First-principles data

HSE06-D3(BJ) on r²SCAN+rVV10 geometries gives a lone HF molecule on a substrate-free, pristine SiO2 sheet with the hexagonal bilayer structure (in its well within the opening) a theoretical occupied–unoccupied gap at the Brillouin-zone centre (84-atom periodic sheet) of 7.36 eV.
DFT-LDA gives planar-constrained hexagonal h-AlN with 16.7% of the cations replaced by In (fully relaxed, single Al40In8N48 SQS) (remark: not checked against measurements) an a lattice parameter of 3.340 Å and a c-axis lattice parameter of 4.292 Å.